Simulation summary

formula	case	theory	remark	result
bilayer of GaSe-type Ga2SeTe (Se-Ga-Ga-Te from the bottom) on SnSe2 in AbC BccB stacking	anion positions in capital letters, lowest plane first, strained to remove the lattice mismatch	rev-vdW-DF2 with spin-orbit coupling	not checked against measurements; rough, as the gap is nearly or fully closed; a negative gap means that bands overlap	calculated band gap -0.1 eV
held-flat layered hexagonal ZnO with Se on the anion site at 8.33% occupancy	unstrained Zn₄₈O₄₄Se₄ supercell	LDA	the same calculation in HSE06 missed its lab check	calculated band gap (counting any defect levels) 0.9 eV
polar orthorhombic (Pca21) HfO2 with Sr on 6.25% of the cation sites and compensating vacancies on 3.12% of the O sites	(111) film at +2% biaxial strain, one quasi-random Hf30Sr2O62 cell, lowest unconstrained path found for polarization reversal in 32 formula units	HSE06 on r2SCAN+rVV10 geometries	the polar phase is strongly distorted; the saddle is unconfirmed	calculated band gap (at the transition state) 5.7 eV
HfO₂ in the tetragonal P42/nmc structure with Al replacing 3.12% of the cations and H replacing 1.56% of the anions	fully relaxed, single Hf₃₁AlO₆₃H SQS	HSE06 on r2SCAN+rVV10 geometries	not checked against measurements; the tetragonal cell is distorted, and is tetragonal only on average	calculated band gap (counting any defect levels) 6.0 eV
polar orthorhombic (Pca21) HfO₂ with La on 6.25% of the cation sites and compensating vacancies on 1.56% of the O sites	(001)-oriented film at -3% biaxial strain, single Hf₃₀La₂O₆₃ special quasirandom structure, lowest unconstrained polarization-switching path found for 32 formula units	HSE06 on r2SCAN+rVV10 geometries	-	calculated band gap (at the transition state) 5.2 eV
Pca2₁ ZrO₂	(011) layer, -1% biaxial strain, lowest polarization-inversion path found with no constraint on the path, 32 formula units	HSE06 on r2SCAN+rVV10 geometries	-	calculated band gap (at the transition state) 5.6 eV
bilayer ZnBr₂ with CdI₂-type layers stacked antiparallel in AbC AcB order	site order: bottom to top, uppercase = anion	HSE06 on r2SCAN+rVV10 geometries	not checked against measurements	calculated band gap 4.7 eV
layered hexagonal ZnS alloyed with Mg (16.7% of the cation sublattice), flat layers imposed	fully relaxed, single Zn₄₀Mg₈S₄₈ SQS	HSE06 on r2SCAN+rVV10 geometries	this method missed its lab check	calculated band gap (counting any defect levels) 2.7 eV
Ba/Mo co-substituted ZrO₂ (monoclinic, P21/c) with cation fractions of 6.25% and 6.25%, respectively	fully relaxed, single Zr₂₈Ba₂Mo₂O₆₄ SQS	HSE06 on r2SCAN+rVV10 geometries	not checked against measurements; the monoclinic phase is strongly distorted	calculated band gap (counting any defect levels) 3.4 eV
Sr/Hf co-doped rocksalt AlN with 12.5% Sr and 12.5% Hf on the cation sites	fully relaxed, single Al₃₆Sr₆Hf₆N₄₈ SQS	LDA	the same calculation in HSE06 missed its lab check	calculated band gap (counting any defect levels) 2.0 eV
bilayer of α-In2Se3-type Ga2Te3 (fourfold side down) in AbBcA BcCaB stacking	site order: bottom to top, uppercase = anion	LDA	not checked against measurements; rough, as the gap is nearly or fully closed; a layer's own planes slip at some shifts, so it may keep its form only by symmetry; a negative gap means that bands overlap	calculated band gap -0.1 eV
wurtzite AlN co-doped with Ca (8.33% of cation sites) and Ti (8.33% of cation sites)	-3% biaxially strained (0001) film, disorder represented by a single Al₄₀Ca₄Ti₄N₄₈ SQS, concerted polarization flip through the flat-layered hexagonal structure	HSE06 on r2SCAN+rVV10 geometries	-	calculated band gap (at the transition state) 2.5 eV
non-polar orthorhombic (Pbcn) Hf0.75Zr0.25O2 with La on 6.25% of the cation sites and compensating vacancies on 1.56% of the O sites	stress-free, one quasi-random Hf23Zr7La2O63 cell	HSE06 on r2SCAN+rVV10 geometries	not checked against measurements	calculated band gap (counting any defect levels) 4.9 eV
Pb-doped SrTiO₃ perovskite (2 Pb replacing Sr per 8 f.u.)	one SQS cell, zero stress, Pm symmetry	HSE06 on r2SCAN+rVV10 geometries	not checked against measurements	calculated band gap 3.6 eV
wurtzite ZnS with Cd on 41.7% of the cation sites	stress-free, one quasi-random Zn28Cd20S48 cell, uniform polarization reversal through the layered hexagonal structure	HSE06 on r2SCAN+rVV10 geometries	-	calculated band gap (at the transition state) 2.5 eV
6L MoS₂ stack with AbA BcB CaC BcB CaC AbA stacking	site order: bottom to top, uppercase = anion	r2SCAN+rVV10	not checked against measurements	calculated band gap 1.0 eV
tetragonal P42/nmc HfO₂ with Y and Mo substituting 12.5% and 6.25% of the cations, respectively	fully relaxed, single Hf₂₆Y₄Mo₂O₆₄ SQS	LDA	not checked against measurements; the tetragonal cell is distorted, and is tetragonal only on average	calculated band gap (counting any defect levels) 2.3 eV
polar orthorhombic (Pca21) HfO2 with La on 6.25% of the cation sites and Ta on 6.25% of the cation sites	(001) film at 0% biaxial strain, one quasi-random Hf28La2Ta2O64 cell, lowest unconstrained path found for polarization reversal in 32 formula units	HSE06 on r2SCAN+rVV10 geometries	-	calculated band gap (at the transition state) 5.3 eV
wurtzite AlN co-doped with Sr (12.5% of cation sites) and Ge (12.5% of cation sites)	unstressed, one Al₃₆Sr₆Ge₆N₄₈ SQS, uniform polarity inversion across the flat-layer hexagonal state	HSE06 on r2SCAN+rVV10 geometries	-	calculated band gap (at the transition state) 2.6 eV
perovskite KTaO3	(110) film at 0% biaxial strain, space group Pm-3m	PBEsol	not checked against measurements	calculated band gap 2.1 eV
Tb-doped antipolar orthorhombic Pbca HfO₂ with 12.5% Tb on the cation sites and 3.12% charge-compensating O vacancies on the O sites	fully relaxed, single Hf₂₈Tb₄O₆₂ SQS	HSE06 on r2SCAN+rVV10 geometries	not checked against measurements; 4f levels left out	calculated band gap (counting any defect levels) 5.4 eV
Sc/W co-substituted ZrO₂ (monoclinic, P21/c) with cation fractions of 12.5% and 6.25%, respectively	fully relaxed, single Zr₂₆Sc₄W₂O₆₄ SQS	HSE06 on r2SCAN+rVV10 geometries	not checked against measurements	calculated band gap (counting any defect levels) 3.9 eV
O-deficient La-doped monoclinic HfO₂ (P21/c), 6.25% of cations replaced by La, 1.56% of O sites vacant to balance the dopant and 3.12% more vacant and uncompensated	fully relaxed, single Hf₃₀La₂O₆₁ SQS	HSE06 on r2SCAN+rVV10 geometries	not checked against measurements	calculated band gap (counting any defect levels) 1.2 eV
polar orthorhombic (Pca21) ZrO2 with Sr on 6.25% of the cation sites and compensating vacancies on 3.12% of the O sites	(001) film at 0% biaxial strain, one quasi-random Zr30Sr2O62 cell, lowest unconstrained path found for polarization reversal in 32 formula units	HSE06 on r2SCAN+rVV10 geometries	-	calculated band gap (at the transition state) 5.2 eV